Simulation summary

## orthorhombic magnesium metasilicate perovskite, T/K = 600
DFT-r2SCAN results
lattice component of thermal conductivity (κl): 7.7 W/(m K)
isotopically pure lattice thermal conductivity: 7.7 W/(m K)
polycrystalline lattice thermal conductivity (100 nm grain size): 6.4 W/(m K)
phonon thermal diffusivity: 1.7 mm²/s
CV per unit volume: 4.50 MJ/(m³ K)
anharmonic phonon line width in % of frequency (heat-capacity-weighted average): 2.9